First-principles data

amorphous SiO2 slab bearing 4.1 OH per square nanometer of surface, band of the bend of OH bonded to Si (mixed with the Si-O stretch of OH bonded to Si; the 3rd highest in wavenumber of 4 such; 2 modes per cell), supercell cross-section 1.5 nm²
functional: PBEsol
remark: not checked against measurements; one small patch, and a learned potential made the glass; rough, from few k-points
sum of the two in-plane components of the infrared intensity per cell: 380 km/mol

a single Rh adatom at a B step (with a triangular microfacet), with Mn in every second site of its edge, of Rh(111)
functional: PBEsol
remark: the same calculation in r2SCAN+rVV10 missed its lab check on metal adatoms; the adatom is metastable, as it's lower once it enters or rearranges the surface; the added element's arrangement is assumed
step-foot adsorption energy, E_ads = E(slab+atom) − E(slab) − E(atom): -5.958 eV

Be/Ti co-substituted wurtzite AlN with cation-site fractions of 12.5% Be and 12.5% Ti, 0 GPa, Al36Be6Ti6N48 quasirandom supercell, single configuration
functional: r2SCAN
open-circuit LA velocity along c, vL^D: 9.87 km/s

molecular O2 at an interstitial site in a-In-Zn-O (In:Zn atomic ratio 1:3), site: beside a void, form at q = 0: triplet O2, metal bonds: none on either O
functional: HSE06
remark: a learned potential made the glass; not checked against measurements, and a related check on crystals missed; one site in one model
Ec − ε(2-/0): 0.33 eV
Ec − ε(1-/0): 0.29 eV
Ec − ε(2-/1-): 0.37 eV